| Compound | Case | Theory | Remark | Result |
|---|---|---|---|---|
| amorphous InGaZnO4 with 6.9 OH per nm² | surface In atom (bonded to 4 O; 1.2 Å below the adsorbate-free surface's top heavy atom) beside the adsorbed product of the step O-H* + O-ZnEt* → (O)2Zn* + C2H6 (earlier: ZnEt2 binds at O-H and loses Et as C2H6), coverage 0.86 per nm² | PBEsol ΔSCF on r2SCAN+rVV10 geometries | its lab check passed, but had no case like this; one small patch, and a learned potential made the glass; the surface is metastable, as it has a lower form; the product may have lower forms | binding energy offset of the indium 3d5/2 photoemission peak from the substrate's own peak 0.71 eV |
| (0001) surface of β-Si3N4 with OH and NH coverages of 6.0 and 6.0 nm⁻² | In atom (bonded to 3 C, and to O of the surface) of intact adsorbed InMe3, adsorbed at a surface density of 0.67 × 10¹⁴ per cm² | r2SCAN ΔSCF on r2SCAN+rVV10 geometries | not checked against measurements; the surface is metastable, as it has a lower form | binding-energy shift ΔEB of the In 3d5/2 peak from In with 3 C neighbours in trimethylindium vapour -0.99 eV; In 3d5/2 core-level shift, initial-state term, relative to In with 3 C neighbors in gaseous In(CH3)3 -0.02 eV; final-state relaxation contribution to the In 3d5/2 XPS shift relative to In bonded to 3 C in the gas-phase InMe3 molecule -0.97 eV |